ordered Rb1.5Na0.5Te [Pmn21] (carriers: holes) was studied in HSE06 without spin-orbit coupling, averaged at 300 K, over all directions, where its mean hole mass in HSE06 without spin-orbit coupling equals 6.41 mₑ.